DFT results

trigonal ZnHgS2 [P3m1] by PBE (remark: doubtful: it includes the strain energy of another functional's geometry) → formation energy -0.45 eV per atom
cubic Cu4Zn4AsP3 [P-43m], -1.5% biaxial strain parallel to (001) by PBEsol → density of states within about 0.4 eV of the Fermi level 0.092 states/eV per atom